Crystal; Symmetry; System; lab value; Theory; Remark; Result
Tl3SbTe3; R3m; +6.75% shear strain between [0001] and [11-20]; -; PBEsol; -; avg. NN distance rNN 3.003 Å
Na2FeS2O8; No. 15; -; -; r²SCAN; -; net magnetic moment μ 0.00 μ_B/atom
MgZnSiO4; No. 12; -2% axial strain in the [010] direction; -; GLLB-SC; -; CBM effective mass 0.43 m0
PbSi7C8; No. 156; -; -; SevenNet-0 (machine-learned potential); without LO-TO splitting; highest optical phonon frequency at Γ 841 cm^-1
epsilon-Ag3Sn; No. 59; +2.25% axial strain in the [100] direction; "Ag3Sn (Pmmn): a = 2.99, c = 4.81 Å (on the paper's own axes); unstrained Ag3Sn (Pmmn): density = 9.83 g/cm³ (aged filings)"; PBE; -; "cell length a 4.999 Å; b lattice parameter 6.030 Å; cell parameter along the c axis 5.193 Å; density 9.384 g/cm^3; avg. NN distance rNN 2.963 Å; shortest center-to-vertex distance in the Ag coordination polyhedron 2.955 Å"
siderite (FeCO3); -; (0001) plane strained biaxially by +0.8%; -; SevenNet-l3i5 (machine-learned potential); -; "strain energy Es 0.900 meV per atom; ⟨σ∥⟩ (tension positive) 1.766 GPa"
PbSi4CGe4; No. 8; -; -; PET-MAD-S 1.6 (machine-learned potential); -; lowest optical phonon frequency at Γ (imaginary shown as negative) 52.96 cm^-1
Si3GeSn2; No. 156; -; -; PET-OMat-S (machine-learned potential); -; mean atomic volume 25.5 Å³/atom
Ga2InB3N6; No. 156; -; -; PET-OMat-S (machine-learned potential); -; mean atomic volume 9.4 Å³/atom
WMoS2Se2; P3m1; +1.5% biaxial strain in the (0001) plane; -; PBE+D3(BJ); -; mean atomic volume 19.0 Å³/atom
Ru4GeSi3; No. 146; -; -; PBEsol; -; theoretical electronic band gap 0.19 eV
cesium zinc zirconium fluoride (Cs2Zn3ZrF12); No. 166; -; -; LDA; -; CBM effective mass 0.52 m0